{"formula": "PbIn2F4 (lead indium fluoride)", "sg": "I4/mmm, #139", "xc": "r2SCAN+rVV10", "E_exf per unit area [meV Å⁻²]": 28.5, "exfoliation energy [meV atom⁻¹]": 67, "ionization potential of the 2D sheet [eV]": 5.52}
{"formula": "alpha-Al2O3", "sg": "R-3c", "case": "F on O's site", "xc": "PBE0", "metastable trap level Et − Ev (0/+1) [eV]": 8.44, "metastable trap level Et − Ev (−1/0) [eV]": 7.37}
{"formula": "SrLa2O4 (strontium lanthanum oxide)", "sg": "Fd-3m, #227", "case": "(110) face, a half layer of La termination above O, from the bulk band edges", "xc": "HSE06", "electron affinity χ [eV]": -0.37}
{"formula": "low-barium disilicate", "case": "C_O defect, Wyckoff position 4c at (0.34, 0.25, 0.04)", "xc": "r2SCAN with HSE06 band edges", "remark": "further charges may be stable", "unpaired electron count at charge +2": 0.00, "unpaired electron count at charge 0": 2, "unpaired electron count at charge -1": 1, "unpaired electron count at charge -2": 0.00}
{"formula": "Hf0.25Y0.75IrGe", "sg": "Pnma, #62", "case": "chemically disordered alloy", "xc": "r2SCAN", "alloy formation energy relative to the end members [meV atom⁻¹]": 13.8, "interaction parameter of mixing Ω_mix [eV per shared site]": 0.220, "ρ [g cm⁻³]": 11.51, "relative volume deviation from Vegard's law [%]": 0.0}
{"formula": "CeGa2 intermetallic", "sg": "P6/mmm, #191", "case": "(0001) face, Ce termination above 2 Ga", "xc": "r2SCAN", "work function [eV]": 2.89}
{"formula": "Ag2LiPS4", "sg": "I-42m, #121", "case": "As_S defect", "xc": "r2SCAN with HSE06 band edges", "trap level Et − Ev (−1/0) [eV]": 1.50, "trap depth Ec − Et (−1/0) [eV]": 1.27}
{"formula": "Tl3Cu3Ta2S8 (thallium copper tantalum sulfide)", "sg": "C2, #5", "case": "Vac_Cu defect, 4c position, (x, y, z) = (0.13, 0.25, 0.68), growth chemical potentials minimizing the defect's E_form", "xc": "r2SCAN+rVV10 with HSE06 band edges", "E_form at the VBM (q = 0) [eV]": 1.32, "E_form at the VBM (q = -1) [eV]": 1.39}